zinc-blende ZnS, Fe substitutional on Zn, chemical potentials referenced to the elemental phases
functional: rev-vdW-DF2 with HSE06 band edges
remark: not checked against measurements
formation energy for E$_F$ in the middle of the band gap: 1.47 eV
equilibrium charge state for a mid-gap Fermi level: 0.00 e

hexagonal HfB$_2$ (hafnium diboride) (P6/mmm), fluorine trapped by the boron vacancy, F adjacent to 3 Hf and 4 B, including the cost of creating the vacancy, HF as F source with H$_2$ as by-product, elemental reservoir for the removed B
functional: RPBE on rescaled r²SCAN geometries
remark: not checked against measurements
E$_{sol}$ (no ZPE): 5.91 eV
solution energy with zero-point vibrational energy (ZPVE) evaluated at the r2SCAN level: 5.89 eV

Ta(NtBu)(NEt2)3 adsorbed on bare Si0.5Ge0.5(100), with buckled dimers (p(2×2)), coverage 0.41 per nm², intact
functional: HSE06-D3//r²SCAN+rVV10
remark: the same calculation in r2SCAN+rVV10 missed its lab check; partly dissociated, with a bond stretched by over 18%; one random arrangement of the alloy
E$_{ads}$ (negative for stable adsorption): -2.86 eV

amorphous oxide of In and Ga in the atomic ratio 1:1, O atom (neighbours Ga at 1.92 Å (which has 4 O), In at 2.15 Å (5 O), In at 2.25 Å (6 O), In at 2.34 Å (6 O); 3.96 Å from the defect) at an O vacancy (charge +2; the missing O was bonded to 1 In and 2 Ga; nearest metals Ga at 2.1 Å, In at 2.3 Å, Ga at 2.4 Å, Ga at 3.0 Å and In at 3.5 Å)
functional: r²SCAN with half a core hole
remark: such values missed their lab check; a learned potential made the glass
shift in the O K-edge absorption threshold with respect to the same atom without the defect: 0.50 eV
O K-edge absorption centroid shift relative to the same atom without the defect: -0.16 eV

the reaction HCOOH* → CHOH* + O* on Mo(321) precovered with 1.2 C6H6 per nm², 1.67 nm² cell
functional: rev-vdW-DF2
length of the breaking O-C bond in the transition state: 1.79 Å
magnitude of the TS imaginary frequency with the slab atoms held fixed: 501 cm-1
Q$_{ads}$^TS (Bader, net): -1.28 e
ZPE correction to E$_a$,fwd: -0.07 eV

(101) surface of α-cristobalite SiO$_2$ with 4.9 Q³ silanols/nm², band of the Si-O stretch of OH bonded to Si (the higher in wavenumber of 2 such; 3 modes per cell) at the reacting site after the step O-SiMe3* + Sn(NMe2)4 → O-Sn(NMe2)3* + SiMe3(NMe2) (earlier: SiMe3(NMe2) binds at O-H and loses NMe2 as HNMe2), computational cell 1.6 nm² in area
functional: PBEsol
remark: the product may have lower forms
mean bond distance of the stretching bonds: 1.619 Å

Cl adsorbed on clean Pd(111), coverage 1.3 nm⁻², reaction 1/2 Cl2(g) → Cl(surface), periodic surface cell, 0.79 nm² in area
functional: RPBE//r²SCAN+rVV10
remark: r2SCAN+rVV10 missed its lab check; its electronic state is in doubt; r2SCAN+rVV10's magnetism here may be an artefact
integral reaction energy at this coverage, averaged from zero coverage: -1.31 eV

gaseous NbCl5, name: niobium pentachloride
functional: binary-encounter-Bethe (BEB) theory on G0W0 levels//ωB97X-D3(BJ)
remark: not checked against measurements
peak electron-impact total ionization cross section (TICS): 21.2 Å²
electron kinetic energy at the ionisation cross-section peak (E$_{peak}$): 69 eV

cubic TiN (titanium mononitride) (Fm$\bar{3}$m), vacancy-mediated migration of Ir, Ti-site species + V_Ti pair, chemical-potential range cut off by elemental precipitation or spontaneous vacancies, stability against other compounds not imposed
functional: optB86b-vdW on r²SCAN geometries
remark: the same calculation in r2SCAN missed its lab check; diffusion in real samples may be far faster
diffusion activation energy at the equilibrium vacancy concentration under Ti-rich conditions: 5.90 eV
diffusion activation energy at the equilibrium vacancy concentration under N-rich conditions: 3.39 eV

monoclinic hafnium dioxide, defect pair of a Sn substitutional on Hf and a W substitutional on Hf, charge -1, spin 1/2, about C1 symmetry, nucleus: Sn with 6 O at 2.06 to 2.39 Å, part of the defect, 3.43 Å from the atom with the most spin
functional: PBEsol on HSE06 geometries
remark: this charge is never the stable one; may be spin-contaminated; the isotropic part lacks core polarization
¹¹⁹Sn isotropic hyperfine parameter: 13356 MHz
axial component b of the tin-119 hyperfine tensor (A∥ = A$_{iso}$ + 2b): 46.0 MHz

formation of HCl and GeH$_3$(OGeH$_3$) from HOCl and GeH$_3$(GeH$_3$) in aqueous solution, un-ionized molecules at 1 M in pure water, without explicit solvation
functional: PBE0-D3(BJ)/SMD//B3LYP-D4
remark: checked against only a few measurements
reaction free energy at 25 °C: -246.9 kJ/mol

wurtzite GaN (P63mc), Mg on Ga's site next to Mn on Ga's site, charge 0, spin 3/2, about Cs symmetry, nucleus: Mn with 4 N at 1.81 to 1.94 Å, part of the defect and with the most spin
functional: HSE06
net spin within the atom's Voronoi cell: 3.081 electrons
integrated s spin density inside the atomic PAW sphere: 0.021 electrons
PAW-sphere p spin population of the atom: 0.023 electrons
d contribution to the site's PAW-sphere spin magnetisation: 2.984 electrons

Ru(CH$_3$C(CH)C(CH$_2$)CH$_3$)(CO)$_3$* → Ru(CO)$_3$* + CH$_3$C(CH)C(CH$_2$)CH$_3$* on the Al/Ru-terminated RuAl(110) surface
functional: harmonic transition-state theory on r²SCAN+rVV10//rev-vdW-DF2
remark: the same calculation in rev-vdW-DF2 missed its lab check on barriers; the barrier may be far too high, as the path may not begin at the reactant's lowest pose; the slab's lower magnetic state isn't used
log10 of the forward rate coefficient in s⁻¹ at 200 °C: 4.2
log10 of the forward rate coefficient in s⁻¹ at 300 °C: 6.0
log10 of the forward rate coefficient in s⁻¹ at 400 °C: 7.2
log10(k$_{rev}$/s⁻¹) at 300 °C, per site at unit coverages: 0.9

solid Hf(C15H39N4Si3)(NHtBu) (C15H39N4Si3 has SMILES C[Si](C)(C)[N-]CCN(CC[N-][Si](C)(C)C)CC[N-][Si](C)(C)C), molecular crystal, space group Cc, 2 formula units per primitive cell, hypothetical packing copied from the Zr analogue, an ordered model of a disordered crystal
functional: rev-vdW-DF2
average hafnium–nitrogen bond length: 2.174 Å
shortest H···H contact between neighboring molecules: 2.07 Å
closest approach of carbon and hydrogen atoms in different molecules: 2.85 Å
shortest C···C contact between neighboring molecules: 3.59 Å

Si$_3$H$_8$* → SiH$_3$SiH$_2$SiH$_2$* + H* on Ni/Si-terminated NiSi(111) with 0.6 iPr-dad per nm², 1.54 nm² cell, iPr-dad: 1,4-diisopropyl-1,4-diazabutadiene
functional: optB88-vdW//rev-vdW-DF2
remark: not checked against measurements; an adsorbed state may be short-lived
ΔE$_r$ (each adsorbed species calculated separately): -1.15 eV

amorphous Si$_2$N$_2$O with 1.7 × 10¹⁴ NH$_2$/cm², 3.4 × 10¹⁴ OH/cm² and 3.4 × 10¹⁴ NH/cm², etch step (*NH)2(*O)Si(OH) + HCl(g) → (*NH)2SiCl(OH) + *OH (HCl breaking the Si-O back bond), attack on the 1.66 Å bond of the Si with pre-reaction bonds to O (1.62, 1.66 Å) and N (1.70, 1.73 Å), in a cell of 1.18 nm²
functional: transition-state theory on r²SCAN+rVV10
remark: this method missed its lab check on barriers; a higher saddle may lie on the way; a proton is already shared or passed in the adsorbed state; its edge-sharing tetrahedra may be unusually reactive; one patch of a glass that a learned potential made; one site of one small amorphous model; the saddle covers only a later part of the step; the surface is metastable, as it has a lower form
log10 of the rate constant in s⁻¹ for reaction from the adsorbed state at 25 °C: -17.7
log10 of the rate constant in s⁻¹ for reaction from the adsorbed state at 250 °C: -4.5
log10 of the rate constant in s⁻¹ for reaction from the adsorbed state at 600 °C: 2.6